With PBEsol, we obtain for Na4SSe3 (space group P3m1, no. 156) (remark: doubtful) an orientationally averaged electronic relative permittivity εr,∞ of 5.917 and a long-wavelength index of refraction (isotropic average) of 2.433.
Calculations on O8Si2TiZr (space group I-4m2, no. 119) with WC yield a formation energy referenced to the I41/amd phases of ZrSiO4 and TiSiO4 of 21.91 meV atom⁻¹.
With PBEsol, we obtain for In3GaP3As (space group Pm) (-0.75% biaxial strain in the (001) plane) (remark: without LO-TO splitting) a highest-frequency Γ mode without LO–TO splitting of 347 cm-1.
With r²SCAN+D3(BJ), we obtain for cubic In2O3 (under biaxial strain of +1.5% in the (111) plane) a computed energy gap of 1.56 eV. Measurements on unstrained In2O3 (Ia-3) find an optical gap of 3.7 eV.
With PET-OMat-S (machine-learned potential), we obtain for BaLiSi (space group P63/mmc, no. 194) (remark: doubtful: it relaxed to a cell whose proportions differ from the given one's by over 8%) a mean atomic volume of 28.7 Å^3/atom.
With r²SCAN+SOC, we obtain for Si2CGe (space group P3m1) a mean atomic volume of 15.2 Å^3/atom.
With PBEsol, we obtain for AlB2 (space group P6/mmm, no. 191) (+2.4% axial strain in the [11-20] direction) a min. optical phonon freq. at Γ (imag. as negative) of 269.6 cm-1.
Calculations on Se4Te2VW2 (space group P3m1, no. 156) with PBEsol+SOC yield a density of electronic states g(E) within roughly 0.2 eV on either side of the Fermi level of 0.261 states/eV per atom, a maximum spin magnetic moment on a single atom of 0.763 Bohr magnetons and a largest single-atom μ_orb (magnitude) of 0.015 Bohr magnetons.
With LDA, we obtain for HfO2 (space group P42/nmc, no. 137) (uniaxial ε_[110] = +2%, ε⊥ = 0) a computed smallest direct gap of 4.506 eV. Measurements on unstrained HfO2 (phase not stated) find a smallest direct gap of 5.9 eV.
Calculations on AsNbRu (space group F-43m, no. 216) (same cell size and shape as NbRuSb) with PBEsol yield a static relative permittivity of 44.4.
With r2SCAN, we obtain for Mg5P4Sr (space group P-3m1, no. 164) a mean atomic volume of 21.2 Å^3/atom.
Calculations on Ge2N2O (space group Cmc21) with MS1 yield an enthalpy of formation of -0.62 eV atom⁻¹.
With HSE06+BSE, we obtain for BaF6Ti (space group Fm-3m, no. 225) a binding energy of the lowest Q = 0 exciton of 3.976 eV, a spectral position of the lowest-energy bright exciton of 4.459 eV and a n(589 nm) with excitonic effects of 1.512.
Calculations on Cd3HgTe5Zn (space group R3m, no. 160) with LDA (remark: doubtful: it includes the strain energy of another functional's geometry) yield an enthalpy of formation of -0.29 eV atom⁻¹.
With PET-MAD-S 1.6 (machine-learned potential), we obtain for CuInAl3GaO8 (space group R3m) (-1.5% biaxial strain in the (0001) plane, other dimensions held) (remark: without LO-TO splitting) a highest-frequency Γ mode without LO–TO splitting of 796 cm-1.
With PBEsol+D3, we obtain for Ga2AlNP2 (space group P3m1) (+2% biaxial strain in the (0001) plane) an elastic strain energy of 8.341 meV atom⁻¹ and an average in-plane stress (tensile positive) of 3.717 GPa.